Calculated properties

* tetragonal Ag4LaZn8 (I4/mmm): DFT-r2SCAN reflectance at a wavelength of 450 nm 59 %, reflectance at a wavelength of 550 nm 73 %, reflectance at a wavelength of 633 nm 70 %, reflectance at a wavelength of 650 nm 71 %
* CsNiCuH6 (P312): DFT-r2SCAN NN Ni–H separation 1.54 Å, NN Cu–H separation 1.73 Å, NN Cs–H separation 2.85 Å
* tetragonal As2Co2Eu (I4/mmm): DFT-r2SCAN spin polarization at EF 27 %
* Li2CeCuCl8 (P-1): r²SCAN+rVV10 shifted to the HSE06 gap calculated absorption onset energy minus bandgap 0.06 eV, optical absorption edge at 10 μm⁻¹ (direct transitions only) 2.71 eV, direct absorption coefficient at 589 nm 0.00 per μm, ideal solar cell efficiency for a 0.5 μm thick absorber with direct absorption only 11.4 %